Simulation summary

Task: estimate the transition-state theory on optB88-vdW//r2SCAN+rVV10 result for the reaction O-H* + MoO2Cl2 → O-MoO2Cl* + HCl on TiN(111) with θ(O) = 1 at the next N sites and θ(H) = 1/3 on top of the O (0.93 nm² cell, gas at 10 Pa) (remark: r2SCAN+rVV10 missed its lab check on sticking probabilities; the path was followed in a higher electronic state).
Answer: base-10 logarithm of the reverse rate coefficient in s⁻¹ at 250 °C 7.1 and lg of the reactive collision probability at the surface at 250 °C -1.2

Task: estimate the transition-state theory on rev-vdW-DF2//r2SCAN+rVV10 result for tricarbonyl(trimethylenemethane)ruthenium adsorbed on a full inhibitor layer of trichloro(propyl)silane (bound by Si(nPr)Cl3 → SiC3H7Cl* + 2 Cl*; 1.3 per nm²) on clean (0001) surface of ruthenium (1.57 nm² cell) (remark: not checked against measurements; the inhibitors move aside, over an unknown barrier; with estimated vibrations).
Answer: Arrhenius E_a for molecular desorption at 250 °C 1.11 eV, 150 °C rate constant for desorption as the intact molecule, as log10(k/s⁻¹) 4.9, 250 °C rate constant for desorption as the intact molecule, as log10(k/s⁻¹) 7.5 and 350 °C rate constant for desorption as the intact molecule, as log10(k/s⁻¹) 9.2